Simulation summary

the reaction Al(CH3)2Cl* → Al(CH3)2* + Cl* on Al/Ni-terminated NiAl(110) precovered with 7.5 Cl per nm² (periodic surface cell of 0.94 square nanometres) was studied in RPBE//rev-vdW-DF2 (remark: the layer rearranges into a higher form than its reference, and a lower one may exist; an adsorbed state may be short-lived; no saddle was found on the path; the reactant is unbound in this method, so this means little), where its activation energy along the proposed path, from the adsorbed reactant equals 1.05 eV.
Within rev-vdW-DF2, the reaction AlH3(N(CH3)3)* → AlH2(N(CH3)3)* + H* on Al-terminated γ-TiAl(110) precovered with 8.8 Cl per nm² (periodic surface cell of 1.37 square nanometres) (remark: this method missed its lab check on clean surfaces' barriers; the surface itself rearranges; the layer rearranges into a lower form than its reference; an adsorbed state may be short-lived; it may split as it lands; the layer has a lower arrangement that the search missed; counts from the reactant's rearranged layer; the search may have missed a lower arrangement of the layer; may include a further rebuilding of the surface; the layer is metastable; no saddle, as the path falls straight to the products) is found to have an activation energy along the proposed path, from the adsorbed reactant of 0.23 eV.
Zn(C2H5)2* → Zn(C2H5)* + C2H5* on the Mo(110) surface with 2.3 (Cp) nm⁻² preadsorbed (periodic surface cell of 1.75 square nanometres) was studied in RPBE//rev-vdW-DF2 (remark: no saddle was found on the path; the reactant is unbound in this method, so this means little), where its activation energy along the proposed path, from the adsorbed reactant equals 0.18 eV.
the reaction AlH(EtCp)* → Al(EtCp)* + H* on Al/Ru-terminated RuAl(110) was studied in r2SCAN+rVV10//rev-vdW-DF2 (remark: the same calculation in rev-vdW-DF2 missed its lab check; an adsorbate's ring lies on the surface, and has nearly left its metal; no saddle, as the path falls straight to the products; the slab's lower magnetic state isn't used; the top lies below the separated reactants or products), where its activation energy along the proposed path, from the adsorbed reactant equals -0.13 eV.
Within rev-vdW-DF2, the reaction Zr(CH3C(CH2)CH3)Cp2Cl* → ZrCp2Cl* + CH3C(CH2)CH3* on Al-terminated D023-ZrAl3(110) (remark: this method missed its lab check; no saddle was found on the path) is found to have an activation energy along the proposed path, from the adsorbed reactant of 0.18 eV.
Within r2SCAN+rVV10//rev-vdW-DF2, the reaction Si2Cl6* → SiCl2SiCl3* + Cl* on Si-terminated NbSi2(10-12) precovered with 6.5 CH3 per nm² (1.53 nm² cell) (remark: the same calculation in rev-vdW-DF2 missed its lab check on clean surfaces' barriers; the surface itself rearranges; the layer rearranges into a higher form than its reference, and a lower one may exist; may include a further rebuilding of the surface; no saddle, and the path may rise further) is found to have an activation energy along the proposed path, from the adsorbed reactant of 1.94 eV.
MoO2I2(ads) → MoO2I(ads) + I(ads) on Si-terminated Mo5Si3(110) was studied in RPBE//rev-vdW-DF2 (remark: close to its periodic image, so may depend on the cell's size; it probably has a faster way to split; no saddle, as the path falls straight to the products), where its activation energy along the proposed path, from the adsorbed reactant equals 0.28 eV and its peak energy of the proposed reaction pathway with respect to the gaseous reactant equals -1.22 eV.
Within RPBE//rev-vdW-DF2, the reaction SiI3* → SiI2* + I* on Co/Si-terminated CoSi2(110) (remark: no saddle, as the path falls straight to the products) is found to have an activation energy along the proposed path, from the adsorbed reactant of 0.18 eV.
the reaction Ir(C2H4)2(acac)* → Ir(CH3C(O)CC(CH3)O)(C2H4)2* + H* on Ir(111) precovered with 5.0 C2H5 per nm² (1.61 nm² cell, acac: acetylacetonate) was studied in rev-vdW-DF2 (remark: this method missed its lab check on clean surfaces' barriers; the barrier may be far too high, as the top wasn't joined to the reactant; no saddle, as the path falls straight to the products), where its activation energy along the proposed path, from the adsorbed reactant equals 2.47 eV.
N transfer from adsorbed HfNBr3 to the Hf/N-terminated HfN(100) surface to give HfBr3* and N* was studied in optB88-vdW//rev-vdW-DF2 (remark: the same calculation in rev-vdW-DF2 missed its lab check; no saddle, and the path may rise further), where its activation energy along the proposed path, from the adsorbed reactant equals 2.90 eV.
the reaction Al(N(CH3)2)(Cp)* → Al(Cp)* + N(CH3)2* on Al/Cu-terminated η2-CuAl(001) (axes b < c < a) was studied in optB88-vdW//rev-vdW-DF2 (remark: the same calculation in rev-vdW-DF2 missed its lab check; no saddle was found on the path), where its activation energy along the proposed path, from the adsorbed reactant equals 0.82 eV.
Within RPBE//rev-vdW-DF2, the reaction AlCpI2* → AlCpI* + I* on Al/Ir-terminated IrAl(110) (remark: an adsorbate's ring lies on the surface, and has nearly left its metal; no saddle was found on the path) is found to have an activation energy along the proposed path, from the adsorbed reactant of 0.47 eV.
the reaction Pt(CH2CHCH2)2* → Pt(CH2CHCH2)* + CH2CHCH2* on Si-terminated PtSi(011) (axes b < a < c) precovered with 3.8 CH2CHCH2 per nm² (periodic surface cell of 1.58 square nanometres) was studied in rev-vdW-DF2 (remark: this method missed its lab check on clean surfaces' barriers; the layer rearranges into a higher form than its reference, and a lower one may exist; no saddle, and the path may rise further), where its activation energy along the proposed path, from the adsorbed reactant equals 0.44 eV.
the reaction Ti(N(CH3)2)4* → Ti(N(CH3)2)3* + N(CH3)2* on Si/Ti-terminated C54-TiSi2(131) (axes a < b < c) was studied in RPBE//rev-vdW-DF2 (remark: no saddle, as the path falls straight to the products; the reactant is unbound in this method, so this means little; the top lies below the separated reactants or products), where its activation energy along the proposed path, from the adsorbed reactant equals -0.26 eV.
the reaction Al(EtCp)I* → AlI* + (EtCp)* on Al-terminated Ni2Al3(10-11) was studied in r2SCAN+rVV10//rev-vdW-DF2 (remark: the same calculation in rev-vdW-DF2 missed its lab check; no saddle, as the path falls straight to the products), where its activation energy along the proposed path, from the adsorbed reactant equals 0.13 eV.
the reaction AlI3* → AlI2* + I* on Al/Rh-terminated RhAl(110) precovered with 4.9 I per nm² (1.01 nm² cell) was studied in r2SCAN+rVV10//rev-vdW-DF2 (remark: the same calculation in rev-vdW-DF2 missed its lab check on clean surfaces' barriers; an adsorbed state may be short-lived; the barrier may be too high, as the path starts above the reactants' lowest state; no saddle, and the path may rise further), where its activation energy along the proposed path, from the adsorbed reactant equals 0.29 eV.